Calculated properties

| formula | case | theory | quadrupole coupling eQVzz/h of ¹¹⁵In [MHz] | field-gradient asymmetry η | net spin on the atom (in its Voronoi cell) [electrons] | net s spin on the atom (in its PAW sphere) [electrons] | net p spin on the atom (in its PAW sphere) [electrons] |
|---|---|---|---|---|---|---|---|
| c-In2O3 | complex of Ga at the In position and Mo at the In position, charge +1, spin 1, on the In site with 6 O at a mean 2.18 Å and the In site with 6 O at a mean 2.19 Å, about C1 symmetry, nucleus: In with 6 O at 2.12 to 2.25 Å, 3.32 Å from the atom with the most spin | HSE06 | 132 | 0.61 | 0.009 | 0.008 | 0.003 |